Simulation summary

* Y2RhPt (P4/mmm): r2SCAN CIE L* 76, a* 2, b* (CIELAB color) 16, CIELAB chroma 16
* LaPt2Al2 intermetallic (I4/mmm): r2SCAN CIE L* 81, a* 5, b* (CIELAB color) 21, CIELAB chroma 21
* LaPdAl3 (I4mm): r2SCAN CIE L* 79, a* 4, b* (CIELAB color) 2, CIELAB chroma 4
* CaRh2GaSn intermetallic (P4/nmm): r2SCAN CIE L* 80, a* 0.00, b* (CIELAB color) 5, CIELAB chroma 5
* lanthanum silver nitride (La4Ag2N) (I4/mmm): r2SCAN CIE L* 76, a* 1, b* (CIELAB color) 5, CIELAB chroma 5
* Ni6CuGa5 intermetallic (Cmmm): r2SCAN CIE L* 73, a* 2, b* (CIELAB color) 6, CIELAB chroma 7
* Ba2Pt5Si (I4mm): r2SCAN CIE L* 76, a* -1, b* (CIELAB color) 3, CIELAB chroma 3
* scandium rhodium silicide (ScRh3Si7) (R-3c): r2SCAN CIE L* 76, a* 0.00, b* (CIELAB color) 0.00, CIELAB chroma 0.00
* BaPt2Cu intermetallic (R3m): r2SCAN CIE L* 74, a* -1, b* (CIELAB color) 3, CIELAB chroma 3
* Ni2PdSn intermetallic (Fm-3m): r2SCAN CIE L* 78, a* 4, b* (CIELAB color) 9, CIELAB chroma 10
* praseodymium silver arsenide (PrAgAs2) (Pnma): r2SCAN CIE L* 73, a* 1, b* (CIELAB color) -2, CIELAB chroma 2
* NiIrCuGa (F-43m): r2SCAN CIE L* 78, a* 4, b* (CIELAB color) 0.00, CIELAB chroma 4